r2SCAN on HSE06 geometries run on alpha-quartz SiO₂, Sn_Si-P_Si associate, charge 0, spin 1/2, about C1 symmetry, nucleus: Si with 4 O at 1.59 to 1.63 Å, 3.34 Å from the atom with the most spin (remark: the isotropic part lacks core polarization) finished: isotropic ²⁹Si hyperfine coupling a = -18.7 MHz, axial ²⁹Si hyperfine coupling b (A∥ = a + 2b) = -1.09 MHz
PBEsol on HSE06 geometries run on ZnO, N_O-Cu_Zn associate, q = +3, S = 1/2, approximate Cs symmetry (remark: may be spin-contaminated) finished: net spin on all the Cu atoms = -0.02 electrons, net spin on all the N atoms = 0.69 electrons, net spin on all the O atoms = 0.29 electrons, net spin on all the Zn atoms = 0.04 electrons
PBEsol ΔSCF on r2SCAN+rVV10 geometries run on pristine anatase TiO₂(101), surface Ti atom (bonded to H and 5 O; 0.7 Å below the adsorbate-free surface's top heavy atom) beside the adsorbed product of the step SiH3* → SiH2* + H* (earlier: SiH3(NiPr2) dissociates at its bond to NiPr2), adsorption density 0.86 nm⁻² (remark: its lab check passed, but had no case like this; the product may have lower forms; less sure, as electrons probably drifted into a level that the hole pulls down; less sure for a transition metal in a compound) finished: core-level Ti 2p3/2 binding-energy shift (relative to the substrate's own line) = -0.61 eV
HSE06 on r2SCAN geometries run on amorphous InZnO_x (In/Zn = 5/1), O atom (bonded to 4 In; 3.99 Å from the defect) at an O vacancy with one H 4.1 Å away (charge +1; as H on metal; the missing O was bonded to 4 In; the metals nearest to the vacant site are In at 2.2 Å, In at 2.3 Å, In at 2.5 Å, In at 2.7 Å and Zn at 2.9 Å) (remark: such values missed their lab check; a learned potential made the glass) finished: quadrupole coupling C_Q of ¹⁷O = 1.58 MHz
r2SCAN+rVV10 run on a-WO₃, reaction W-O + H2O → W-OH + H-O of one molecule with one W-O bond, local geometry of one site selected for a low transition state: W–O 1.76 Å, W–O–W 126°, 5 O nearest neighbours at the attacked W, 2 W at the leaving O (remark: not checked against measurements; a learned potential made the glass; other bonds change too; its cells are open ones, with large voids; the search is unsure in glasses with a metal) finished: energy of the molecule beside the bond before it reacts (relative to the free gas and the empty glass) = -0.79 eV
HSE06 on r2SCAN geometries run on Be-doped AlSb (F-43m, 6.25% of Al sites substituted, 1.1×10²¹ cm⁻³), ordered doping with neutral centers, lattice parameters constrained to undoped r2SCAN+rVV10 values, excluding spin-orbit coupling (remark: not checked against measurements) finished: number of free holes per dopant = 1, computed band gap of the undoped host = 1.738 eV
HSE06 run on wurtzite GaN in P63mc, S on N's site next to interstitial F, in its lowest form at each charge (remark: not checked against measurements) finished: change in formation energy at a hydrostatic volume change of -1.5% (charge 0) = 374 meV, change in formation energy at a hydrostatic volume change of +1.5% (charge 0) = -362 meV, change in formation energy at -2% biaxial strain in the (001) plane (charge 0) = 733 meV, change in formation energy at +2% biaxial strain in the (001) plane (charge 0) = -698 meV, change in formation energy at -1% strain under uniaxial stress along [100] in the most favourable orientation (charge 0) = 111 meV, change in formation energy at +1% strain under uniaxial stress along [100] in the most favourable orientation (charge 0) = -126 meV
LC-ωPBE-D3(BJ)/SMD//B3LYP-D4 with no outer waters run on aqueous conversion of [Bi(C2H7O7P2)(H2O)7]²⁺ (dodecahedral, singlet, ligand bound by 1 phosphoryl O, protonated at alcohol O and phosphoryl O ×3) to [Bi(C2H7O7P2)(H2O)5]²⁺ (capped trigonal prismatic, singlet, ligand bound by 2 phosphoryl O, protonated at alcohol O and phosphoryl O ×3), balanced by liquid water; ligand, in any protonation state: 1-hydroxyethane-1,1-diphosphonate (remark: not checked against measurements) finished: standard Gibbs energy change at 25 °C = -11.0 kJ/mol
HSE06 ΔSCF on r2SCAN+rVV10 geometries run on fluorinated monoclinic HfO2(001), with 7.6 bridging F per nm², P atom (bonded to 3 H, and to Hf of the surface) of intact adsorbed PH3, coverage 0.95 per nm² (remark: its lab check passed, but had no case like this; one of several forms of this termination; the surface is metastable, as it has a lower form) finished: core-level P 2p3/2 binding energy (from the vacuum level of the adsorbate-free surface, calibrated to one measured line) = 137.23 eV
r2SCAN + harmonic transition-state theory run on Pd2Si in P-62m, Cl migration by the interstitial mechanism, on the way Cl takes a site of Pd and pushes that atom out, in the fastest direction, nearly isotropic (remark: not checked against measurements; the whole cell distorts at a saddle, so it may depend much on the cell's size; the small cell strains the saddle, raising its energy; the barrier within one plane is at rougher settings; one hop wasn't confirmed by a DFT saddle, so a barrier may be higher; a lower path may have been missed) finished: log10 of the diffusivity in m²/s (100 °C) = -35.1, log10 of the diffusivity in m²/s (400 °C) = -22.4, log10 of the diffusivity in m²/s (800 °C) = -16.2, activation energy of diffusion (Arrhenius slope at 400 °C) = 2.22 eV, log10 of the diffusion prefactor D0 in m²/s (400 °C) = -5.7
r2SCAN on HSE06 geometries run on alpha-Al₂O₃, Os_Al, charge state 0, total spin 1/2, approximate point group C3 finished: net spin on all the Al atoms = 0.01 electrons, net spin on all the O atoms = 0.22 electrons, net spin on all the Os atoms = 0.77 electrons
r2SCAN run on interstitial H in amorphous In-Sn-Zn oxide (In:Sn:Zn = 3:1:2), mean over O sites bonded to 2 In + 1 Sn + 1 Zn (remark: a learned potential made the glass; not checked against measurements) finished: energy relative to the average O site (charge +1) = 0.12 eV
harmonic transition-state theory on optB88-vdW//rev-vdW-DF2 run on SiH₂Cl₂* dissociation into SiHCl₂* and H* on Si-terminated TaSi₂(10-12) with 7.9 preadsorbed Br atoms per nm², simulation cell of 1.53 nm² in the surface plane (remark: the same calculation in rev-vdW-DF2 missed its lab check on clean surfaces' barriers; the surface itself rearranges; an adsorbed state may be short-lived; it may split as it lands; the layer has a lower arrangement that the search missed; the layer rearranges into a higher form than its reference, and a lower one may exist; may include a further rebuilding of the surface; the barrier may be far too high, as the top wasn't joined to the reactant; no saddle, as the path falls straight to the products) finished: log10 of the forward rate constant in s⁻¹ (200 °C) = -8.1, log10 of the forward rate constant in s⁻¹ (300 °C) = -4.9, log10 of the forward rate constant in s⁻¹ (400 °C) = -2.6
LAK on r2SCAN geometries run on amorphous In-Ga oxide (In:Ga = 1:5), O atom (bonded to 3 Ga; 3.47 Å from the defect) at interstitial H (charge +1; as a hydroxyl; nearest metals Ga at 2.4 Å, Ga at 2.5 Å, Ga at 2.6 Å, Ga at 2.8 Å and Ga at 3.1 Å) (remark: such values missed their lab check; a learned potential made the glass; includes a lasting rearrangement of the glass) finished: quadrupole coupling C_Q of ¹⁷O = 5.09 MHz
harmonic transition-state theory on r2SCAN+rVV10//rev-vdW-DF2 run on RuOF₄(a) → RuOF₃(a) + F(a) on the Ru(0001) surface with a preadsorbed fluorine density of 11.8 atoms/nm², simulation cell of 1.02 nm² in the surface plane (remark: the same calculation in rev-vdW-DF2 missed its lab check on clean surfaces' barriers; may be too fast, as any rise to the separated fragments isn't counted) finished: log10 of the forward rate constant in s⁻¹ (200 °C) = 6.2, log10 of the forward rate constant in s⁻¹ (300 °C) = 6.8, log10 of the forward rate constant in s⁻¹ (400 °C) = 7.3, log10 of the reaction probability per collision from the gas (300 °C, if the layer doesn't block it) = -6.3
HSE06 run on hexagonal BN, Si_B-C_N associate, at the measured lattice, charge +1, spin 1/2, about Cs symmetry, nucleus: N with 3 B at 1.43 to 1.46 Å, 3.21 Å from the atom with the most spin, mean of 2 alike finished: net p spin on the atom (in its PAW sphere) = 0.011 electrons
RPBE-D3//r2SCAN+rVV10 run on aniline adsorbed on β-Si3N4(0001) with 6.0 Cl and 6.0 NH per nm², intact molecule, surface coverage 0.67 nm^-2 (remark: not checked against measurements) finished: adsorption energy (negative if bound) = -0.41 eV
HISS run on 4H-SiC, Mg_Si-Ge_Si associate, at the h site of Si and the k site of Si, spin moment 3 μB in charge state +1 and 2 μB in charge state 0 (remark: the pair isn't bound at some charges; this method missed its lab check) finished: transition level above valence band (+1/0) = 0.54 eV, transition level below conduction band (+1/0) = 3.14 eV
r2SCAN+rVV10 run on sixfold-coordinated site on GaF₃(01-12), reaction Ga* + 3 F* + 3 Hacac(g) → Ga vacancy + Ga(acac)3(g) + 3 HF(g) at a top Ga atom (originally bonded to 6 F), lateral cell area of 2.01 nm² (remark: this method missed its lab check on which materials etch) finished: overall reaction energy per atom removed = 3.39 eV
HSE06 ΔSCF on r2SCAN geometries run on CdTe, F_Te, charge -1, atom: Te with 4 Cd at 2.81 to 2.99 Å, 4.6 Å from the defect (remark: such values missed their lab check, which had only other elements) finished: core-level Te 3d binding-energy shift (relative to the perfect crystal) = -0.49 eV
r2SCAN+rVV10 run on bare monoclinic-phase ZrO₂ (-111) substrate, surface Zr atom (bonded to 6 O, and to Br of the adsorbate; 1.1 Å below the adsorbate-free surface's top heavy atom) beside intact adsorbed HBr, adsorption density 0.75 nm⁻² (remark: at best metastable, as a reacted form is lower) finished: shortest bond length Zr-O = 2.04 Å, longest bond length Zr-O = 2.26 Å, bond length Zr-Br (to the adsorbate) = 3.09 Å
HSE06 on r2SCAN geometries run on amorphous In-Ga-Zn oxide (In:Ga:Zn = 3:2:1), O atom (bonded to 3 In and 1 Ga at 1.87 to 2.37 Å), defect-free, quenched sample 6 (remark: such values missed their lab check; a learned potential made the glass) finished: quadrupole coupling C_Q of ¹⁷O = 3.15 MHz
transition-state theory on RPBE//r2SCAN+rVV10 run on Cl/Si₀.₅Ge₀.₅(100)-(2×1) at a coverage of one Cl on each dimer atom, etch step (*Si)2SiCl2 + HCl(g) → (*Si)SiCl3 + *SiH (HCl breaking the Si-Si back bond; once the site has reacted with 1 Cl2), central Si, starting bonds to Cl/Cl/Si/Si = 2.04/2.06/2.33/2.33 Å, dissociation of the 2.33 Å bond, 1.22 nm² per cell (remark: r2SCAN+rVV10 missed its lab check on barriers; includes the strain of a crowded layer; one random arrangement of the alloy) finished: log10 of the rate of crossing the barrier in s⁻¹ (from the gas at 1 Torr, per free site, 25 °C) = -37.9, log10 of the rate of crossing the barrier in s⁻¹ (from the gas at 1 Torr, per free site, 250 °C) = -20.6, log10 of the rate of crossing the barrier in s⁻¹ (from the gas at 1 Torr, per free site, 600 °C) = -11.3
DD-r2SCAN run on AlN, V_N-Ge_Al associate, μ_tot(q = -1) = 1 μB, μ_tot(q = -2) = 0 μB, q = -2 in a metastable atomic configuration (remark: one charge is never the lowest (negative U); a lower electronic state was found; such barriers missed their lab check, and real ones can be far lower) finished: classical capture barrier from the configuration-coordinate curves (electron capture at charge -1) = 0.00 eV, Marcus capture barrier (electron capture at charge -1) = 0.01 eV